First-principles data

HSE predicts that the point defect Sr_Ga in wurtzite GaN [P63mc, no. 186] (net spin 1 μB at charge 0 and 0 μB at charge -1) has a transition level above valence band (0/-1) of 0.76 eV and a transition level below conduction band (0/-1) of 2.46 eV.

HISS gives the point defect Br_O in monoclinic HfO2 (on the O site with 3 Hf neighbours at a mean 2.08 Å, net spin 0 μB at charge +5 and 1 μB at charge +4) (remark: it has rearranged away from the named sites; a lower electronic state was found; one charge is never the lowest (negative U); an unsure charge correction; such values missed their lab check) a relaxation energy (charge +5, from the geometry of charge +4) of 2.41 eV, a Huang Rhys factor (charge +5, from the geometry of charge +4) of 36, an effective phonon energy (charge +5, along the +5/+4 configuration coordinate) of 65 meV, a relaxation energy (charge +4, from the geometry of charge +5) of 2.36 eV, a Huang Rhys factor (charge +4, from the geometry of charge +5) of 72 and an effective phonon energy (charge +4, along the +5/+4 configuration coordinate) of 30 meV.

CCSD(T)//ωB97X-D3(BJ) predicts that the gas-phase EI fragmentation pathway SnBrI3 + e⁻ → SnI3 + Br⁺ + 2e⁻ (remark: not checked against measurements) has a thermochemical threshold energy at 0 K of 14.54 eV.

rev-vdW-DF2 predicts that N/Ti-terminated TiN(100) with adsorbed Ti(HF)NF (remark: this method missed its lab check; some starts fell apart, so it may be short-lived) has a formation energy (against Ti(s), HF(g), NH3(g) and H2(g)) of -2.20 eV.